First-principles data

- Al(110) slab, 7.1 Å film: PBE+D3(BJ) density of states within about 0.2 eV of the Fermi level 0.419 states/eV per atom
- Fe1 Ni4(100) slab [C2/m], 7.2 Å film: DFT (PBE) density of states within about 0.2 eV of the Fermi level 1.442 states/eV per atom, spin polarisation near the Fermi level -77.13 %, largest spin moment on one atom 2.807 μB
- AcH2 [Fm-3m]: DFT (PBEsol) density of states within about 0.2 eV of the Fermi level 0.300 states/eV per atom, mean Fermi velocity 5.697 10⁵ m/s
- KLaAl8 [C2/m], (010) surface, 8.9 Å film: DFT (PBE) density of states within about 0.2 eV of the Fermi level 0.436 states/eV per atom